First-principles data

crystal	system	method	remark	mean sulfur–iridium ICOHP for added sulfur bound to 3 iridium atoms in a face-centered cubic hollow site [eV]	average ICOBI(S–Ir) (added S at fcc site, bound to 3 Ir)
initially bare Ir(111), after adsorbing 5.2 S per nm²	0.76 nm² cell	r2SCAN+rVV10	from a provisional projection	-3.37	0.55